Computed values

| formula | case | theory | remark | result |
|---|---|---|---|---|
| dimerized Si(100) slab (2×1 reconstruction, one terminal H per dimer atom) | band of the Si-H stretch of SiH bonded to three Si (5 modes per cell) at the reacting site before the step Si-H* + MoOCl4 → Si-MoOCl3* + HCl, 1.2 nm² cell | r2SCAN+rVV10 | not checked against measurements | per-cell infrared absorption intensity for light polarized normal to the surface 89 km/mol |
| α-cristobalite SiO2(101) with 4.9 single silanols per nm² | reaction O-Sn(iPr)(NMe2)2* + H2O → O-Sn(iPr)(NMe2)(OH)* + HNMe2 (co-reactant's ligand exchange; following O-H* + Sn(iPr)(NMe2)3 → O-Sn(iPr)(NMe2)2* + HNMe2; the grafted Sn is bonded to one O of the surface), 1.63 nm² cell | HSE06-D3(BJ)//r2SCAN+rVV10 | - | lowest unoccupied energy level of the product slab with respect to vacuum, without any gaseous by-product -1.64 eV |